Computed values

Within r2SCAN, orthorhombic HfNbO8Ta2 (space group Imm2) is found to have a cell volume per atom of 12 A^3/atom.